When (100)-oriented NiSi contact on (111)-oriented silicon, with phosphorus substituted for silicon at the interface (incorporated dose: 1.3x10^14 at/cm2) is calculated with r2SCAN meta-GGA (remark: the contact is strongly strained; an idealized interface; this method failed its lab check), the relative energy when substituting for Si in the bulk-like region of Si (main interface site = 0) is 0.70 eV, the energy at the substitutional site in the sixth Si atomic layer relative to the main interface site is 0.58 eV, the substitutional impurity energy in the third atomic plane of silicon, referenced to the principal interface site is 0.29 eV, the site energy w.r.t. the main interface site (substitutional, 1st Si atomic layer) is 0.00 eV, the relative energy (Si site in the 2nd atomic layer of NiSi vs. main interface site) is 0.35 eV and the energy change on moving the impurity from the main interface site to the Si site in the bulk of NiSi is 0.50 eV.

When C in place of As at the interface of TiN(001) on In0.5Ga0.5As(001) (1.44×10¹⁴ per cm²) is calculated with r2SCAN meta-GGA (remark: an idealized interface; this method failed its lab check on Si and Ge), the energy change on moving the impurity from the main interface site to the As site in the bulk of In0.5Ga0.5As is 0.64 eV, the E(As site, 7th In0.5Ga0.5As atomic layer) − E(main interface site) is 0.46 eV, the energy on the As site in the third In0.5Ga0.5As atomic layer relative to the main interface site is 0.00 eV and the site energy w.r.t. the main interface site (substituting for As, 1st In0.5Ga0.5As atomic layer) is 0.73 eV.

When P_Si substitutional impurity at the NiSi2(001)∥Si(001) interface (incorporated dose: 1.69x10^14 at/cm2) is calculated with HSE06 hybrid DFT (remark: an idealized interface; the same calculation in r2SCAN failed its lab check), the relative energy when substituting for Si in the bulk-like region of Si (main interface site = 0) is 0.37 eV, the substitutional impurity energy in the third atomic plane of silicon, referenced to the principal interface site is 0.00 eV, the site energy w.r.t. the main interface site (substitutional, 1st Si atomic layer) is 0.12 eV and the energy change on moving the impurity from the main interface site to the Si site in the bulk of NiSi2 is 0.62 eV.